[DFT-r2SCAN] AgCuIn2Bi2 intermetallic [F222], (110) surface plane, 4.8 Å film: average nearest-neighbor distance = 2.696 Å, geometric slab thickness excluding atomic radii = 3.458 Å, shortest interatomic distance = 2.619 Å
[DFT-r2SCAN] CuIn2PSe2 [I-4m2], (100) surface, 8.2 Å film: average nearest-neighbor distance = 2.465 Å, geometric slab thickness excluding atomic radii = 7.012 Å, shortest interatomic distance = 2.343 Å
[DFT-PBEsol] HfGeTe [P4/nmm], (100) surface plane, 5.8 Å film: average nearest-neighbor distance = 2.811 Å, geometric slab thickness excluding atomic radii = 4.077 Å, shortest interatomic distance = 2.693 Å
[DFT-HSE06] KAuTe2 [P4/mbm], (100) surface, 8.0 Å film: average nearest-neighbor distance = 2.908 Å, geometric slab thickness excluding atomic radii = 6.917 Å, shortest interatomic distance = 2.655 Å
[DFT-r2SCAN] LaBiTe (lanthanum bismuth telluride) [Pnma], (100) surface plane, 8.0 Å film: average nearest-neighbor distance = 3.261 Å, geometric slab thickness excluding atomic radii = 6.559 Å, shortest interatomic distance = 3.143 Å
[DFT-r2SCAN] MoRu2Co intermetallic [P-6m2], (11-20) surface plane, 8.1 Å film: average nearest-neighbor distance = 2.496 Å, geometric slab thickness excluding atomic radii = 6.771 Å, shortest interatomic distance = 2.345 Å
[DFT-r2SCAN] Rb2TaCl6 [Fm-3m], (111) surface, 23.0 Å film: average nearest-neighbor distance = 2.654 Å, geometric slab thickness excluding atomic radii = 20.27 Å, shortest interatomic distance = 2.401 Å
[DFT-HSE06] GaAl3P2Sb2 [Cm], (010) surface plane, 6.2 Å film: average nearest-neighbor distance = 2.423 Å, geometric slab thickness excluding atomic radii = 4.818 Å, shortest interatomic distance = 2.310 Å
[DFT-r2SCAN] Rh3In [Pmmn], (100) surface, 9.0 Å film: average nearest-neighbor distance = 2.696 Å, geometric slab thickness excluding atomic radii = 7.192 Å, shortest interatomic distance = 2.669 Å
[DFT-r2SCAN] Pd8AuSn2 intermetallic [Immm], (010) surface plane, 10.8 Å film: average nearest-neighbor distance = 2.667 Å, geometric slab thickness excluding atomic radii = 9.824 Å, shortest interatomic distance = 2.593 Å
[DFT-r2SCAN] Zr4CN [I4_1md], (110) surface plane, 8.1 Å film: average nearest-neighbor distance = 2.232 Å, geometric slab thickness excluding atomic radii = 7.089 Å, shortest interatomic distance = 2.112 Å
[DFT-r2SCAN] BaAg2 intermetallic [P6/mmm], (11-20) surface plane, 9.6 Å film: average nearest-neighbor distance = 3.005 Å, geometric slab thickness excluding atomic radii = 7.208 Å, shortest interatomic distance = 2.774 Å
[DFT-r2SCAN] Y2ScGe2 (yttrium scandium germanide) [P4/mbm], (100) surface plane, 10.9 Å film: average nearest-neighbor distance = 2.787 Å, geometric slab thickness excluding atomic radii = 9.724 Å, shortest interatomic distance = 2.558 Å
[DFT-PBEsol] MgY2Se3 (magnesium yttrium selenide), (001) film, about 9 Å thick (on the ordered crystal's own axes), with Dy for the outermost Y: average nearest-neighbor distance = 2.785 Å, vertical distance between the top and bottom atoms = 5.859 Å
[DFT-PBEsol] NbIr2Cu intermetallic, (100) film, about 8 Å thick ({110} on the underlying tetragonal axes), with Pd for the outermost Cu: average nearest-neighbor distance = 2.630 Å, vertical distance between the top and bottom atoms = 6.082 Å, substituent–host NN distance in the slab = 2.753 Å
[DFT-r2SCAN] RbKPt2O4 [Amm2], (010) surface, 4.7 Å film: average nearest-neighbor distance = 2.132 Å, geometric slab thickness excluding atomic radii = 2.985 Å, shortest interatomic distance = 1.961 Å